Computed values

## Na2SnCl6 (R3, rhombohedral)
r2SCAN+rVV10 results
largest principal effective mass of holes: 18.26 m_0
energy separation to the next band at the valence band maximum: 0.17 eV
closest approach in energy of the next band to the lowest conduction band in the vicinity of the CBM: 3.35 eV
smallest separation ΔE_min to the next band for near-edge hole states: 0.00 eV

## Ni2ZnSi2 (P-3m1)
r2SCAN results
calculated density: 6.37 g/cm^3
decomposition energy ΔE_d (compound minus competing phases): 17 meV/atom
cohesive energy: 4.40 eV atom⁻¹
N(E_F): 0.22 per eV per atom

## InIO5 (C2/c)
HSE06+D3 results
volume per atom: 12.1 Å3/atom

## Ga30In6N36 containing arsenic as an impurity
HSE06 with charge correction, and PBE+U band edges corrected to HSE06 results
defect level (VBM = 0): 0.5561 eV
E_PL: 1.78 eV

## KI (Cmcm, orthorhombic)
r2SCAN+rVV10 results
self-trapped hole (STH) binding energy: 0.49 eV
single-particle level of the hole polaron measured from the VBM: 1.66 eV
hole polaron hopping barrier: 0.22 eV

## Ca2MgH6 (I4/mmm)
PBEsol results
calculated density: 1.92 g/cm^3

## FeB-type ZrGe
r2SCAN results
calculated density: 7.23 g/cm^3
decomposition energy ΔE_d (compound minus competing phases): -28 meV/atom
cohesive energy: 5.65 eV atom⁻¹
N(E_F): 0.17 per eV per atom

## Ce2BiN2(101) slab (I4/mmm, tetragonal)
r2SCAN results
surface energy γ: 0.82 J/m^2

## Bi in Ag at 800 °C and −0.8 GPa
VASP (PBE) results
remark: positive pressure is hydrostatic tension
solute–vacancy binding energy: 0.305 eV
solute–vacancy exchange barrier: 0.360 eV
relaxation volume V_rel of the solute atom: 13.3 Å^3
log10 of the solute diffusion coefficient in cm²/s: -7.909

## RhSn4(010) slab (Ccce, orthorhombic)
RPBE results
DFT-RPBE adsorption energy E_ads of O: 0.91 eV
RPBE E_ad(CO): -0.01 eV
O adsorption energy minus CO adsorption energy (RPBE): 0.92 eV

## GaSe, doped with 10^17.55 cm⁻³ Cd, grown at 800 °C with anion share 1 and 10^0 bar of hydrogen
VASP (PBEsol with hybrid band edges) results
log10 p (cm^-3): 16.46
log10 of the compensating charge density in e/cm³: 16.88
chemical-potential supersaturation: -0.00222 eV

## LiSb2AsO8 (Cmmm, orthorhombic)
r2SCAN+rVV10 results
calculated density: 6.05 g/cm^3
decomposition energy ΔE_d (compound minus competing phases): 58 meV/atom
cohesive energy: 4.35 eV atom⁻¹